| formula | symmetry | case | method | result |
|---|---|---|---|---|
| PdPtSn8 | C222 | - | PET-OMat-S (machine-learned potential) | volume 24.9 Å³ per atom |
| Pt2S2SeTe | Cm | (010) surface, 3.8 Å film | LDA | mean distance to the nearest neighbour 2.259 Å; distance between the film's outermost nuclei 2.960 Å; shortest distance between two atoms 2.206 Å |
| Cs2PtC2 | P-3m1 | Cu-on-Pt substitution (Cu_Pt), 1 in 6 | LAK | largest spin moment on one atom 0.031 μB |
| RbNaHI | P4mm | Te-on-I substitution (Te_I), 12.5% Te | LDA | net spin moment of the cell 1 μB; largest spin moment on one atom 0.546 μB |